Simulation summary

Crystal, Symmetry, Case, Theory, Remark, Result
amorphous Al₂O₃ with an amorphous ZrO₂ overlayer, -, Zr atom (bonded to 6 O at 1.94 to 2.64 Å; 2.1 Å from the defect's centre; 4.6 Å into the amorphous ZrO2 from the interface) at an O vacancy (charge +1; spin moment 1 μB; 5.7 Å into the amorphous ZrO2 from the interface) in a stack, PBEsol ΔSCF on HSE06 geometries, "atoms' shifts narrowly missed their lab check; one small model of the interface; the mean of any spin-split line; includes a move of the unpaired electrons, which photoemission may not show", Zr 3d core-level shift relative to the same atom in the defect-free structure -0.29 eV
HZO (HfZrO₄), "Pc, no. 7", "lanthanum incorporated on the zirconium sublattice paired with an oxygen vacancy (La_Zr–V_O), polar orthorhombic phase, Hf and Zr in alternate (001) planes, charge -1, on the O site with 2 Zr at 2.04 to 2.16 Å and 1 Hf at 2.13 Å, atom: Zr with 6 O at 2.03 to 2.27 Å, 2.2 Å from the defect", r²SCAN ΔSCF, "such values missed their lab check, which had only other elements", "Zr 3d core-level binding energy shift from the defect-free crystal -1.32 eV; initial-state component of the zirconium 3d XPS chemical shift, referenced to the defect-free host -0.62 eV; final-state term of the Zr 3d CLS (referenced to the defect-free bulk) -0.70 eV"